DFT results

formula  symmetry  case  theory  work function [eV]
monoclinic TaWS<sub>4</sub>  Cm, No. 8  sheet, 2 layers  MS2  6.0